{"formula": "half-Heusler PtYSb", "case": "(110) surface plane, 13.8 Å film", "xc": "PET-MAD-S 1.6 (machine-learned potential)", "surface energy [J/m²]": 1.2}
{"formula": "rhombohedral NbSbF", "sg": "R3m, No. 160", "case": "(11-20) surface plane, 7.6 Å film", "xc": "PET-MAD-S 1.6 (machine-learned potential)", "surface energy [J/m²]": 0.4}
{"formula": "monoclinic AgPS3", "sg": "C2/m, No. 12", "case": "(010) surface plane, 13.5 Å film", "xc": "RPBE", "remark": "doubtful: it includes the strain energy of another functional's geometry", "surface energy [J/m²]": 0.1}
{"formula": "Pt2Mo-type VNi2", "sg": "Immm", "case": "(001) surface, 11.3 Å film", "xc": "MEAM (force field)", "surface energy [J/m²]": 2.4}